Computed values

Calculations on Pd8Ge(100) surface in I4/mmm, no. 139 (terminated by 3 Pd, with 3 Pd beneath) with r2SCAN yield a work function of 4.8 eV.

Calculations on Nb3B2(001) surface in P4/mbm, no. 127 (terminated by 2 Nb, with NbB2 beneath) with r2SCAN yield a work function of 4.2 eV. Measurements on Nb3B2 (P4/mbm) find a work function of 3.37 eV (298 K).

Calculations on orthorhombic MnNiGe(210) surface in Pnma, no. 62 (Ge-terminated, with Mn beneath) with r2SCAN yield a work function of 4.8 eV.

With r2SCAN, we obtain for BeZnSn2As4(110) surface in I-42m, no. 121 (terminated by a half layer of As, with BeZnAs2 beneath) a work function of 4.9 eV.